DFT results

With DFT (r2SCAN), we obtain for InB₃N₄ (#215) (biaxially strained by +2% in the (111) plane, cell otherwise fixed) a total energy per atom referenced to zero strain of 11.93 meV/atom and an average in-plane stress (tensile positive) of 11.85 GPa.